First-principles data

| crystal | space group | method | shear modulus [GPa] | modulus of elasticity [GPa] |
|---|---|---|---|---|
| Cu₃O₅Sn | P2₁2₁2₁, orthorhombic | r²SCAN+U | 49 | 132 |